Computed values

| compound | space group | case | functional | remark | vacuum work function [eV] |
|---|---|---|---|---|---|
| HfZr2Se3Te3 | - | Sb on the Te site (SbTe) (site 3 of 3) in a sheet, 1 of 9 replaced | optB88-vdW | doubtful | 5.3 |
| trigonal Nb2CSSe | P3m1, #156 | 2D sheet, number of layers: 3 | rVV10 | doubtful | 5.1 |
| (10-10) rhombohedral TiMoC2 surface | R-3m, #166 | film thickness 3.5 Å | BEEF-vdW | - | 4.1 |
| Sr2IrAuIn4 | Amm2 | (010) surface, 11.2 Å film | HISS | - | 3.6 |
| Ti4CO | I41md | (110) surface, 4.9 Å film | DFT-PBEsol | - | 3.4 |
| (100) tetragonal SrPd2InSi surface | P4/nmm, #129 | film thickness 4.3 Å | DFT-PBEsol | - | 3.4 |
| (10-10) hexagonal LaNi2In surface | P63/mmc, #194 | film thickness 11.5 Å | DFT-PBEsol | - | 3.4 |
| (010) orthorhombic Ba3Ge4 surface | Immm, #71 | film thickness 5.0 Å | DFT-r2SCAN | - | 2.5 |
| Ba5Sr2 | - | (11-20) thin film, t_film ≈ 10 Å, surface ∥ parent {110}_cubic, outermost Ba → La | vdW-DF3-opt2 | - | 3.0 |
| (10-11) trigonal Cu2SnP2 surface | P-3m1, #164 | film thickness 8.8 Å | DFT-PBEsol | - | 4.5 |
| (100) monoclinic Ca2AlF8 surface | C2/m, #12 | film thickness 13.1 Å | DFT (LDA) | - | 7.7 |
| (10-10) hexagonal LaScNiP2 surface | P63mc, #186 | film thickness 13.8 Å | r²SCAN+rVV10 | - | 3.2 |
| monoclinic MgZnBi | C2/m, #12 | 2D sheet, number of layers: 2 | r²SCAN+D3(BJ) | - | 4.0 |
| Pd4In3Al | P4/mmm | (110) surface, 11.1 Å film | r²SCAN+SOC | - | 4.6 |
| HfPdCu | I4mm | (110) surface, 14.3 Å film | BLYP | - | 3.6 |
| (10-10) hexagonal Sr2Ag3In6 surface | P-62m, #189 | film thickness 21.9 Å | SOGGA | - | 3.4 |
| Heusler TiCo2Al | Fm-3m | (110) surface, 4.1 Å film | DFT-PBEsol | - | 4.4 |
| (101) tetragonal Zr5Mo surface | P4/mmm, #123 | film thickness 9.5 Å | r²SCAN+SOC | - | 3.3 |
| monoclinic Nb4GeSe8 | C2/m, #12 | 2D sheet, number of layers: 2 | r²SCAN+rVV10 | - | 5.7 |
| (110) cubic ThIrBi surface | F-43m, #216 | film thickness 7.2 Å | DFT-PBEsol | doubtful | 3.6 |
| FePt2 | - | (10-10) film, about 15 Å thick, with Os for the outermost Fe | DFT-PBEsol | - | 5.0 |
| (100) tetragonal HfPt8 surface | I4/mmm, #139 | film thickness 4.2 Å | DFT-HSE06 | - | 5.2 |
| (100) tetragonal Ag4Cu3 surface | I4mm, #107 | film thickness 7.1 Å | DFT-HSE06 | - | 4.2 |
| (010) triclinic ordered In0.5Ga0.5BAs2 surface | P1, #1 | film thickness 5.5 Å | DFT-PBEsol | - | 5.1 |